cyclo[CCHCHCHCH] adsorbed on Al-terminated RuAl(100) precovered with 3.7 I per nm², periodic surface cell of 1.07 square nanometres
functional: rev-vdW-DF2
adsorbate net charge from Bader charge analysis: -1.49 e
adsorption-induced work function change: 0.10 eV
maximum harmonic vibrational wavenumber of the adsorbate: 3114 cm^-1

B substituting for Si at the Σ3 (112)[1-10] symmetric tilt grain boundary in diamond-cubic Si, substituting on the most open Si site, charge 0, one solute atom per 1.45 nm²
functional: r2SCAN meta-GGA
remark: not checked against measurements; its zero is rough, as the thin grains aren't like the bulk; a carrier is delocalized, so it depends on the cell's size
ΔE_seg (bulk Si substitutional reference, negative = exothermic segregation): 0.60 eV